Calculated properties

## SnSi7C8 [Pm, No. 6]
HSE06@PBE results
theoretical band gap: 2.43 eV

## h-BN, (0001) plane strained biaxially by +2%
rev-vdW-DF2 results
remark: doubtful
hole mass (harmonic mean over directions): 1.188 m_e

## Ge5SiN8 [F-43m, No. 216], (111) plane strained biaxially by +2%
DFT (PBE) results
remark: doubtful
hole mass (harmonic mean over directions): 0.723 m_e

## Mn7Fe4CuO16 (manganese iron copper oxide) [C222, No. 21]
PBE+U results
lattice constant a: 8.435 Å
lattice constant b: 8.929 Å
lattice constant c: 8.498 Å

## Bi3Sb3SeS2Te6, 2D sheet
HSE06@PBE results
theoretical band gap: 1.27 eV

## SrSnSi2 (strontium tin silicide) [P4/mmm, No. 123], at p = 0.5 GPa
r2SCAN meta-GGA results
density of states within about 0.2 eV of the Fermi level: 0.390 states/eV per atom

## intermetallic PdCuAuIn [F-43m, No. 216], at p = 5 GPa
DFT (PBEsol) results
lattice constant a: 6.264 Å
density: 13.02 g/cm³
mean distance to the nearest neighbour: 2.712 Å
mean distance from the In site to its 8 nearest neighbours: 2.712 Å

## wurtzite AlSb
GW (G0W0@PBE) results
theoretical band gap: 1.58 eV
lab value: AlSb (F-43m): band gap 1.65 eV (300 K)

## Mo3Fe3Ga2 [R-3m]
DFT (PBEsol) results
formation energy: -0.02 eV per atom

## ScInSe2Te, sheet
HSE06+D3(BJ) results
theoretical band gap: 0.80 eV

## Hg2SSe [P3m1, No. 156], (0001) plane strained biaxially by -1%
DFT (PBE) results
remark: without LO-TO splitting
highest zone-center phonon: 229 cm⁻¹

## rocksalt ZrN [Fm-3m, No. 225]
DFT (PBE) results
density of states within about 0.4 eV of the Fermi level: 0.319 states/eV per atom

## BAlSbAs [P1, No. 1]
PET-MAD-S 1.6 (machine-learned potential) results
formation energy: 0.05 eV per atom

## SnSiO4 [P2, No. 3]
PBE+D3 results
volume: 14.9 Å³ per atom

## monoclinic HfO2 [P2_1/c, No. 14], (001) plane strained biaxially by +2.4%
r2SCAN meta-GGA results
mean in-plane stress, positive in tension: 10.17 GPa

## PbCl2-type BaI2, uniaxial [100] strain of +2.25%
DFT (PBE) results
longest distance from Ba to its first shell of neighbours: 3.657 Å
mean transverse strain: -0.789 %

## intermetallic AgRu3 [Pm-3m, No. 221]
r2SCAN meta-GGA results
remark: doubtful
volume: 14.7 Å³ per atom

## Y4GaAlAs6 [P3m1]
MACE-MPA-0 (machine-learned potential) results
remark: without LO-TO splitting
highest zone-center phonon: 325 cm⁻¹

## intermetallic PrNi9In2 [P4/mbm, No. 127]
DFT (PBE) results
lattice constant a: 8.279 Å
lattice constant c: 4.874 Å
lab value: a = 8.275, c = 4.871 Å (YNi9In2 type)

## V4CrN5 [I4/m]
LAK results
density of states within about 0.2 eV of the Fermi level: 0.595 states/eV per atom
spin polarisation near the Fermi level: 18.04 %
largest spin moment on one atom: 2.639 μB

## In4Al2P5As [Pmm2, No. 25], same cell size and shape as Ga4Al2P5As
HSE06 hybrid DFT results
theoretical smallest direct gap: 2.142 eV

## Cs3AuS (cesium gold sulfide) [P6_3/mmc, No. 194]
r2SCAN meta-GGA results
formation energy: -0.73 eV per atom

## GeSi2O6 [C222, No. 21], +2.4% biaxial strain in (001), no Poisson relaxation
HSE06@PBE results
theoretical band gap: 6.22 eV

## GaS [P-6m2], +1.5% biaxial strain in the (0001) plane
PBE+D3(BJ) results
remark: doubtful
mean electronic relative permittivity: 6.640
long-wavelength refractive index (mean over directions): 2.577
lab value: unstrained GaS (P63/mmc): refractive index 2.715 (at 633 nm); unstrained GaS (hexagonal, P63/mmc): electronic permittivity 5.3 (along c)

## AlGaNP [Pc]
DFT (PBE) results
volume: 15.7 Å³ per atom

## Ge2Sc2Te5 [P-3m1, No. 164], uniaxial [0001] strain of +0.75%
rev-vdW-DF2 results
lattice constant a: 4.164 Å
lattice constant c: 17.19 Å
density: 5.619 g/cm³
mean distance to the nearest neighbour: 2.918 Å
shortest distance from Te to its first shell of neighbours: 2.844 Å
longest distance from Te to its first shell of neighbours: 3.068 Å

## CdZn2O3 (cadmium zinc oxide) [P3m1, No. 156]
DFT (PBE) results
lattice constant a: 3.368 Å
lattice constant c: 8.444 Å
density: 5.830 g/cm³
mean distance to the nearest neighbour: 2.024 Å

## intermetallic V3Ni [Pm-3n, No. 223]
DFT (PBEsol) results
density of states within about 0.2 eV of the Fermi level: 1.342 states/eV per atom

## Al2NI [P-6m2, No. 187], same cell size and shape as Ga2NI
HSE06 hybrid DFT results
theoretical band gap: 0.00 eV

## Mg2Zn3Se5 [R3m]
r2SCAN meta-GGA results
theoretical band gap: 2.20 eV

## NiGe (nickel germanide) [P2_13, No. 198]
MACE-MPA-0 (machine-learned potential) results
formation energy: -0.19 eV per atom

## MgNi3Ir4O12 (magnesium nickel iridium oxide) [Im-3, No. 204]
PBE+U results
largest spin moment on one atom: 1.750 μB